Calculated properties

According to DD-RSH-CAM, Ag on Si's site in 3C-SiC (F-43m) has a distance from the Ag atom to its nearest neighbour, C (charge +1) of 2.14 Å, a displacement of the Ag atom from the lattice site (charge +1) of 0.01 Å, a distance from the Ag atom to its nearest neighbour, C (charge 0) of 2.15 Å, a displacement of the Ag atom from the lattice site (charge 0) of 0.01 Å, a distance from the Ag atom to its nearest neighbour, C (charge -1) of 2.13 Å and a displacement of the Ag atom from the lattice site (charge -1) of 0.04 Å.